Computed values

crystal	system	method	remark	binding energy E_b of the oxygen 1s level with respect to the vacuum level of the surface without adsorbates (calibrated to one measured line) [eV]	O 1s relative binding energy (substrate line set to zero) [eV]	initial-state contribution to the O 1s core-level shift relative to the substrate peak [eV]	screening component of the substrate-referenced oxygen 1s binding-energy shift [eV]
hydroxylated monoclinic HfO2(-111), with 2.3 terminal OH and 2.3 bridging OH per nm²	surface O atom (bonded to Hf, and to V of the adsorbate; accepting an H bond from O; level with the adsorbate-free surface's top heavy atom) beside the adsorbed product of the step O-H* + VO(OiPr)3 → O-VO(OiPr)2* + iPrOH, coverage 0.76 per nm²	r2SCAN ΔSCF on r2SCAN+rVV10 geometries	its lab check passed, but had no case like this; the product may have lower forms	535.43	0.23	0.42	-0.19